DFT results

TiCoNiSi3 in R3m, V substituting for Ti, under -1% of biaxial strain in the (0001) plane (on the ordered crystal's own axes), 1 in 4 | GGA-PBE | lattice constant a: 3.802 Å | lattice constant c: 19.56 Å | mean distance from the doped site to its 10 nearest neighbours: 2.573 Å | change in volume per atom: -0.769 %
Cu2InGaTe4 in I-4, neutral In interstitial, 32-atom cell, from the pure elements | LDA (remark: doubtful: it includes the strain energy of another functional's geometry) | defect formation energy: 1.46 eV